* U2PN2 (space group P-3m1): SevenNet-0 (machine-learned potential) C44 83.25 GPa, Poisson's ratio from the Hill-averaged bulk and shear moduli 0.299, polycrystalline longitudinal elastic wave velocity v_l 4.589 km s⁻¹, polycrystalline transverse sound velocity 2.455 km s⁻¹, Debye temperature Θ_D from the average sound velocity 322.4 K
* ordered Mg0.2Cd0.8Se (space group I-4): WC calculated min. direct gap 0.849 eV
* ordered GaTe0.25Se0.75 (space group Cm), +2.4% uniaxial strain along [010]: vdW-DF-C09 (remark: doubtful: the differences between the cells may be largely numerical noise or rounding) CBM effective mass 0.11 mₑ
* InBi4Se7 (space group P-3m1): optB86b-vdW calculated bandgap 0.0 eV